First-principles data

When Al1 Ni1 Yb1 (No. 189) is calculated with SevenNet-0 (machine-learned potential), the atomic volume is 18 A^3/atom.
When neutral Li at an interstitial site in ordered Cd0.875Zn0.125S (No. 44) (32-atom supercell, referenced to the pure elements) is calculated with WC (remark: doubtful: it includes the strain energy of another functional's geometry), the ΔEf is -0.9 eV.